Calculated properties

At the optB88-vdW//r2SCAN+rVV10 level, the reaction O-H* + TiBr4 → O-TiBr3* + HBr on methylated amorphous SiO2 (a model of SiOCH), with 2.8 Si-CH3 and 1.4 OH per nm² (1.45 nm² cell) (remark: r2SCAN+rVV10 missed its lab check on barriers; one patch of a glass that a learned potential made; the slab may have a lower form) shows an activation barrier (from the adsorbed state) of 0.49 eV and a transition-state energy (relative to the separated reactants) of -0.16 eV.